{"formula": "Sr2HfZrO6 (100) surface", "sg": "I4/m, tetragonal", "case": "5.7 Å slab", "xc": "HSE06", "ionization potential [eV]": 6.22}